First-principles data

FeAu5 [C2/m, #12] | PBEsol | magnetic moment per atom: 0.5 Bohr magnetons per atom
Hf2Zn3Al3 [Pmmm, #47] | MS0 | mean density of states in a window of roughly ±0.2 eV centred on E_F: 0.265 states/eV per atom
Cd7Se5Te2 [R3m, #160] | MACE-MPA-0 (machine-learned potential) (remark: without LO-TO splitting) | highest optical phonon frequency at Γ: 179 cm^-1
Bi7SbTe12 [Pm] | HSE06+D3(BJ) | theoretical minimum vertical band gap: 0.967 eV
Mg3MnO4 [Pmmm, #47], under biaxial strain of -0.8% in the (010) plane | HSE06 | magnetic moment per atom: 0.0 Bohr magnetons per atom
BeMn3Te4 [P-4m2, #115], under uniaxial strain of +2.25% in the [110] direction | SevenNet-l3i5 (machine-learned potential) | elastic strain energy: 1.290 meV per atom | uniaxial stress (+ tensile, − compressive): 0.627 GPa
cubic double perovskite Ba2UZnO6, (001) biaxial strain, ε_∥ = +4.5%, ε_⊥ = 0 | PBEsol | elastic strain energy: 40.26 meV per atom | average of the two in-plane principal stresses (tension taken as positive): 8.317 GPa
LiCu7O4 [C2/m] | AM05 | theoretical energy band gap: 0.9 eV
Sr2InBi5 [Cmmm, #65] | PET-MAD-S 1.6 (machine-learned potential) | Debye temperature (elastic): 116.7 K
CeAs5 [P2_1/m, #11] | PBEsol | magnetic moment per atom: 0.1 Bohr magnetons per atom
TiVGe [I4/mmm, #139], sheared by +2.25% between the [100] and [001] axes | r2SCAN | mean density of states in a window of roughly ±0.2 eV centred on E_F: 0.522 states/eV per atom | elastic strain energy: 2.103 meV per atom | shear stress σ_s: 1.981 GPa
C7H5AtO2 [P21] | PET-MAD-S 1.6+D3(BJ) (machine-learned potential) | mean atomic volume: 12 Å³/atom